Relaxed structures from a DFT study of AlH3(N(CH3)3) adsorbed on Ru(0001) precovered with 1.3 hfac per nm²

They can include metastable forms and reference structures, such as a clean host or a free molecule. Learned potentials proposed many of the starting structures, and made any amorphous part.

A slab (AlC13F12H14NO4Ru100), relaxed in rev-vdW-DF2 with the first 50 atoms held:
145
Lattice="13.5531 0 0 -6.7765 11.7373 0 0 0 30" pbc="T T F"
Ru 0 1.565 6
Ru 2.711 1.565 6
Ru 5.421 1.565 6
Ru 8.132 1.565 6
Ru 10.842 1.565 6
Ru -1.355 3.912 6
Ru 1.355 3.912 6
Ru 4.066 3.912 6
Ru 6.777 3.912 6
Ru 9.487 3.912 6
Ru -2.711 6.26 6
Ru 0 6.26 6
Ru 2.711 6.26 6
Ru 5.421 6.26 6
Ru 8.132 6.26 6
Ru -4.066 8.607 6
Ru -1.355 8.607 6
Ru 1.355 8.607 6
Ru 4.066 8.607 6
Ru 6.776 8.607 6
Ru -5.421 10.955 6
Ru -2.711 10.955 6
Ru 0 10.955 6
Ru 2.711 10.955 6
Ru 5.421 10.955 6
Ru 1.355 0.782 8.138
Ru 4.066 0.782 8.138
Ru 6.777 0.782 8.138
Ru 9.487 0.782 8.138
Ru 12.198 0.782 8.138
Ru 0 3.13 8.138
Ru 2.711 3.13 8.138
Ru 5.421 3.13 8.138
Ru 8.132 3.13 8.138
Ru 10.843 3.13 8.138
Ru -1.355 5.477 8.138
Ru 1.355 5.477 8.138
Ru 4.066 5.477 8.138
Ru 6.777 5.477 8.138
Ru 9.487 5.477 8.138
Ru -2.711 7.825 8.138
Ru 0 7.825 8.138
Ru 2.711 7.825 8.138
Ru 5.421 7.825 8.138
Ru 8.132 7.825 8.138
Ru -4.066 10.172 8.138
Ru -1.355 10.172 8.138
Ru 1.355 10.172 8.138
Ru 4.066 10.172 8.138
Ru 6.777 10.172 8.138
Ru 5.413 1.563 10.246
Ru 10.84 1.545 10.285
Ru 0 1.557 10.275
Ru 2.705 1.567 10.266
Ru 8.132 1.572 10.27
Ru -1.346 3.912 10.28
Ru 1.367 3.915 10.283
Ru 4.066 3.916 10.271
Ru 6.774 3.908 10.266
Ru 9.479 3.918 10.283
Ru -2.696 6.266 10.265
Ru 0.001 6.259 10.273
Ru 2.707 6.258 10.29
Ru 5.424 6.262 10.279
Ru 8.124 6.259 10.281
Ru -4.07 8.606 10.272
Ru -1.347 8.619 10.255
Ru 1.361 8.598 10.284
Ru 4.075 8.611 10.286
Ru 6.769 8.611 10.284
Ru -5.423 10.949 10.274
Ru 5.427 10.948 10.271
Ru -2.716 10.952 10.263
Ru 0.012 10.957 10.265
Ru 2.717 10.958 10.285
Ru 1.356 0.774 12.334
Ru 4.031 0.763 12.317
Ru 12.213 0.769 12.34
Ru 0.013 3.062 12.325
Ru 2.712 3.11 12.335
Ru 10.897 3.087 12.308
Ru 4.037 5.487 12.335
Ru 9.567 5.506 12.332
Ru 2.753 7.848 12.338
Ru 5.429 7.815 12.337
Ru 8.111 7.843 12.336
Ru 1.363 10.147 12.332
Ru -4.062 10.179 12.332
Ru -1.361 10.213 12.32
Ru 4.07 10.176 12.339
Ru 6.782 10.17 12.342
Ru 6.742 0.745 12.386
Ru 9.486 0.804 12.371
Ru 5.362 3.117 12.395
Ru 8.196 3.165 12.442
Ru -1.351 5.397 12.445
Ru 1.349 5.445 12.368
Ru 6.814 5.458 12.352
Ru -2.718 7.889 12.38
Ru 0.024 7.886 12.417
O 8.664 1.855 14.078
O 7.272 4.287 14.08
O 0.047 5.616 14.059
O -2.766 5.668 14.085
C 7.429 1.263 14.336
C 6.133 3.534 14.337
C -2.649 7.035 14.332
C 6.226 2.086 14.431
C -0.03 6.974 14.354
C -1.324 7.634 14.451
H 5.4 1.609 14.964
F 4.828 5.44 15.017
F 8.607 7.241 15.015
H -1.304 8.586 14.987
F 2.252 7.048 15.115
F 1.786 11.088 15.208
C 7.553 0.22 15.441
C 5.241 4.191 15.39
C -3.655 7.501 15.385
C 0.964 7.328 15.459
F 4.128 3.462 15.637
F -3.564 8.835 15.609
F -0.37 11.24 15.596
F 0.909 8.636 15.788
F 7.81 0.812 16.634
F 5.907 4.337 16.554
F 0.696 6.613 16.577
F -3.453 6.872 16.558
H -1.821 9.363 17.875
H -0.067 9.66 18.151
C -0.994 9.251 18.589
H -0.856 8.184 18.811
H -2.385 11.501 18.832
H 6.13 0.124 19.122
H -4.085 9.43 19.444
C -1.558 11.405 19.546
N -1.335 9.97 19.839
H 0.703 10.247 20.408
H 4.947 0.181 20.477
Al -3.058 9.165 20.66
C -0.23 9.826 20.816
H -2.57 7.65 20.891
H -0.086 8.762 21.042
H -0.497 10.353 21.741
H -3.209 10.1 21.958
